First-principles data

Compound	System	Method	Remark	log10 surface reaction rate constant (s⁻¹, from the adsorbed state, 100 °C)	log10 surface reaction rate constant (s⁻¹, from the adsorbed state, 200 °C)	log10 surface reaction rate constant (s⁻¹, from the adsorbed state, 300 °C)	log10 surface reaction rate constant (s⁻¹, from the adsorbed state, 400 °C)
α-cristobalite SiO₂(101) with a single-silanol density of 4.9 nm⁻²	reaction Al-O-H* + Sn(NMe2)4 → Al-O-Sn(NMe2)3* + HNMe2 (next cycle's ligand exchange; following O-H* + AlMe3 → O-AlMe2* + CH4 and then O-AlMe2* + H2O → O-AlMe(OH)* + CH4 and then O-AlMe(OH)* + H2O → O-Al(OH)2* + CH4; the grafted Al is bonded to one O and one OH of the surface), 1.63 nm² surface cell	transition-state theory on HSE06-D3(BJ)//r2SCAN+rVV10 with a ωB97M-V cluster correction	r2SCAN+rVV10 missed its lab check on barriers; a barrierless path may exist; a lower path may exist; the products lie above the transition state; the starting surface has a lower form	8.9	9.7	10.3	10.6